Q: What does ωB97M-V//ωB97X-D3(BJ) give for dissociative electron attachment to gas-phase SbCl producing Sb⁻ and Cl (remark: not checked against measurements)?
A: The thermodynamic threshold (T = 0 K) is 2.09 eV.

Task: estimate the PBE0-D3(BJ)//ωB97X-D3(BJ) result for the gas-phase dissociative electron attachment e⁻ + InMe(NMe3) → InMe⁻ + NMe3 (remark: not checked against measurements).
Answer: thermodynamic threshold (T = 0 K) 0.25 eV

Q: What does ωB97M-V//ωB97X-D3(BJ) give for the gas-phase ion-pair formation e⁻ + C3F8 → i-C3F7⁺ + F⁻ + e⁻ (parent molecule: octafluoropropane) (remark: not checked against measurements)?
A: The thermodynamic threshold (T = 0 K) is 11.58 eV.

Q: What does CCSD(T)//ωB97X-D3(BJ) give for dissociative electron attachment to gas-phase HfOI2 yielding HfOI⁻ + I (remark: not checked against measurements)?
A: The thermodynamic threshold (T = 0 K) is 1.37 eV.

Task: estimate the ωB97M-V//ωB97X-D3(BJ) result for the gas-phase dissociative ionization e⁻ + Hf(MeCp)(NMe2)3 → Hf(MeCp)(NMe2)2⁺ + NMe2 + 2 e⁻ (remark: not checked against measurements).
Answer: thermodynamic threshold (T = 0 K) 9.08 eV

Q: What does ωB97M-V//ωB97X-D3(BJ) give for the TiF3(OH2)⁺ + F + 2e⁻ channel in electron ionization of gaseous TiF4(OH2) (remark: not checked against measurements)?
A: The thermodynamic threshold (T = 0 K) is 12.93 eV.

Task: estimate the r2SCAN-D4//ωB97X-D3(BJ) result for the gas-phase dissociative electron attachment e⁻ + Si(nPr)F2 → Si(nPr)F + F⁻ (remark: not checked against measurements).
Answer: thermodynamic threshold (T = 0 K) 2.19 eV

Task: estimate the ωB97M-V//ωB97X-D3(BJ) result for the formation of the PtCl⁺/Cl⁻ ion pair in electron collisions with free PtCl2 molecules (remark: not checked against measurements).
Answer: thermodynamic threshold (T = 0 K) 9.32 eV

Task: estimate the CCSD(T)//ωB97X-D3(BJ) result for the gas-phase ion-pair formation e⁻ + GeHMeCl2 → GeMeCl2⁺ + H⁻ + e⁻ (remark: not checked against measurements).
Answer: thermodynamic threshold (T = 0 K) 10.41 eV

Q: What does B2GP-PLYP-D3(BJ)//ωB97X-D3(BJ) give for the gas-phase electron-impact dissociative ionization Ga(GeH3)Cl2 + e⁻ → Ga(GeH3)Cl⁺ (rearranged) + Cl + 2e⁻ (remark: not checked against measurements)?
A: The thermodynamic threshold (T = 0 K) is 10.53 eV.

Task: estimate the CCSD(T)//ωB97X-D3(BJ) result for the TaHF2 + H⁻ channel of DEA to gaseous TaH2F2 (remark: not checked against measurements; a ground state's spin is unsure).
Answer: thermodynamic threshold (T = 0 K) 2.32 eV

Task: estimate the B2GP-PLYP-D3(BJ)//ωB97X-D3(BJ) result for the gas-phase dissociative ionization e⁻ + nBuSH → CH2CH2SH⁺ (rearranged) + C2H5 + 2 e⁻ (parent molecule: 1-butanethiol) (remark: not checked against measurements).
Answer: thermodynamic threshold (T = 0 K) 10.28 eV

Task: estimate the ωB97M-V//ωB97X-D3(BJ) result for the gas-phase dissociative ionization e⁻ + SeO(OH)2 → SeO(OH)⁺ + OH + 2 e⁻ (remark: not checked against measurements).
Answer: thermodynamic threshold (T = 0 K) 11.88 eV

Q: What does CCSD(T)//ωB97X-D3(BJ) give for the gas-phase dissociative electron attachment e⁻ + WBr5 → WBr4 + Br⁻ (remark: not checked against measurements)?
A: The thermodynamic threshold (T = 0 K) is -1.26 eV.

Task: estimate the B2GP-PLYP-D3(BJ)//ωB97X-D3(BJ) result for dissociative electron attachment to gas-phase SnCl2I2 yielding SnCl2I⁻ + I (remark: not checked against measurements).
Answer: thermodynamic threshold (T = 0 K) -1.64 eV

Task: estimate the ωB97M-V//ωB97X-D3(BJ) result for the formation of the Ti(OH)⁺/O⁻ ion pair in electron collisions with free TiO(OH) molecules (remark: not checked against measurements; unsure, as CCSD(T) disagrees).
Answer: thermodynamic threshold (T = 0 K) 11.70 eV

Task: estimate the CCSD(T)//ωB97X-D3(BJ) result for the formation of the SiHClBr⁺/Cl⁻ ion pair in electron collisions with free SiHCl2Br molecules (remark: not checked against measurements).
Answer: thermodynamic threshold (T = 0 K) 8.84 eV

Q: What does CCSD(T)//ωB97X-D3(BJ) give for the BiO + Cl⁻ channel of DEA to gaseous BiOCl (remark: not checked against measurements)?
A: The thermodynamic threshold (T = 0 K) is -0.70 eV.

Task: estimate the B2GP-PLYP-D3(BJ)//ωB97X-D3(BJ) result for the formation of the TaCl2⁺/Cl⁻ ion pair in electron collisions with free TaCl3 molecules (remark: not checked against measurements; a ground state's spin is unsure).
Answer: thermodynamic threshold (T = 0 K) 9.07 eV

Q: What does r2SCAN-D4//ωB97X-D3(BJ) give for the ionizing collision of an electron with a free InF(NH2)2 molecule producing In(NH2)2 + F⁺ + 2e (remark: not checked against measurements)?
A: The thermodynamic threshold (T = 0 K) is 22.31 eV.

Q: What does CCSD(T)//ωB97X-D3(BJ) give for the gas-phase ion-pair formation e⁻ + GaMe2(NHMe) → GaMe2⁻ + NHMe⁺ (rearranged) + e⁻ (remark: not checked against measurements)?
A: The thermodynamic threshold (T = 0 K) is 8.70 eV.

Task: estimate the ωB97M-V//ωB97X-D3(BJ) result for the gas-phase dissociative electron attachment e⁻ + SiMe3Br → SiMe2Br + CH3⁻ (remark: not checked against measurements).
Answer: thermodynamic threshold (T = 0 K) 3.95 eV

Q: What does PBE0-D3(BJ)//ωB97X-D3(BJ) give for the gas-phase electron-impact dissociative ionization PH2(OH) + e⁻ → OH⁺ + PH2 + 2e⁻ (remark: not checked against measurements)?
A: The thermodynamic threshold (T = 0 K) is 16.60 eV.

Q: What does PBE0-D3(BJ)//ωB97X-D3(BJ) give for the gas-phase ion-pair formation e⁻ + SiCpF2 → SiCpF⁺ + F⁻ + e⁻ (remark: not checked against measurements)?
A: The thermodynamic threshold (T = 0 K) is 9.12 eV.